First-principles data

| compound | case | theory | remark | instantaneous slab kinetic energy (t = 1.2 fs) [eV] | instantaneous slab kinetic energy (t = 7.1 fs) [eV] | instantaneous slab kinetic energy (t = 13 fs) [eV] | instantaneous slab kinetic energy (t = 20.5 fs) [eV] | instantaneous slab kinetic energy (t = 21.8 fs) [eV] | instantaneous slab kinetic energy (t = 48.7 fs) [eV] |
|---|---|---|---|---|---|---|---|---|---|
| tungsten (110) after deposition of 14.2 F per nm² onto the bare surface | one impact of a neutral 25 eV Ar atom, incident along the normal, aimed at a point 0.1 Å from the highest atom, which is F, on a line that passes 0.08 Å from F 1.6 Å above the top and 1.37 Å from W at the top, slab at 0 K, depths below the host's highest atom, negative above it | r2SCAN molecular dynamics | one trajectory, not a mean | 0.00 | 0.00 | 0.08 | 4.60 | 6.69 | 18.62 |